DFT results

Formula  Symmetry  System  Theory  Remark  Result
W4Mo  I4/m  -  LDA  -  density of states within about 0.4 eV of the Fermi level 0.549 states/eV per atom
triclinic Ti4Ta3MoC6  P1, No. 1  -  PBEsol  -  density of states within about 0.4 eV of the Fermi level 0.382 states/eV per atom; energy of mixing from Ti2Ta2C3 and Ti2Mo2C3 in the C2/m structure 1.520 meV/atom
monoclinic Zr3TaSe7Te  Cm, No. 8  neutral zirconium self-interstitial, 36-atom cell  HSE06+D3(BJ)  -  density of states within about 0.4 eV of the Fermi level 0.229 states/eV per atom
hexagonal Sc5Ge3  P63/mcm, No. 193  gold substituting for scandium (8-fold site), 1 in 20  r²SCAN+SOC  -  density of states within about 0.4 eV of the Fermi level 0.565 states/eV per atom
monoclinic Pd3Ni3Ag2Sn4  P2/m, No. 10  neutral missing silver atom (site 2 of 2), 24-atom cell  r²SCAN+rVV10  -  density of states within about 0.4 eV of the Fermi level 0.399 states/eV per atom
D022 tantalum trialuminide  -  palladium substituting for aluminum (site 2 of 2), 1 in 27  optB86b-vdW  -  density of states within about 0.4 eV of the Fermi level 0.276 states/eV per atom
tetragonal YNi3Si3  I4/mmm, No. 139  gold substituting for nickel (5-fold site), 1 in 12  HSE03  -  density of states within about 0.4 eV of the Fermi level 0.296 states/eV per atom
Ta3Ni  Pm-3n  Hf substituting for Ta, 1 in 24  PBEsol  -  density of states within about 0.4 eV of the Fermi level 0.953 states/eV per atom
1T-titanium disulfide  P-3m1, No. 164  iron substituting for titanium, 11.1% Fe  rVV10  doubtful: the moment doesn't fit the electron count, so bands are partly filled on this k-mesh  density of states within about 0.4 eV of the Fermi level 0.315 states/eV per atom; spin polarisation near the Fermi level -35.06 %; net spin moment of the cell 1.736 μB; largest spin moment on one atom 1.614 μB
orthorhombic CrPd6Zn  Pmmm, No. 47  gold substituting for zinc, 1 in 4  r2SCAN  -  density of states within about 0.4 eV of the Fermi level 0.960 states/eV per atom; net spin moment of the cell 0.005 μB; largest spin moment on one atom 3.434 μB
rhombohedral Ru8PbB9  R3m, No. 160  far pair  LDA  -  density of states within about 0.4 eV of the Fermi level 0.321 states/eV per atom
rhombohedral Zr2VAl3  R-3m, No. 166  neutral vanadium-on-aluminum antisite, 24-atom cell  HSE06  -  density of states within about 0.4 eV of the Fermi level 0.631 states/eV per atom
tetragonal strontium copper oxychloride  I4/mmm, No. 139  neutral missing chlorine atom, 35-atom cell  r²SCAN+D3(BJ)  -  density of states within about 0.4 eV of the Fermi level 0.096 states/eV per atom
hexagonal YPd6Ga4  P-6m2, No. 187  -  HSE06  -  density of states within about 0.4 eV of the Fermi level 0.339 states/eV per atom
A15 Mo3Ge  Pm-3n  Zr substituting for Mo, 1 in 24  vdW-DF3-opt2  -  density of states within about 0.4 eV of the Fermi level 0.504 states/eV per atom
orthorhombic Ru3AuAl4  Pmmm, No. 47  palladium substituting for ruthenium (14-fold site), 1 in 12  r²SCAN+rVV10  -  density of states within about 0.4 eV of the Fermi level 0.210 states/eV per atom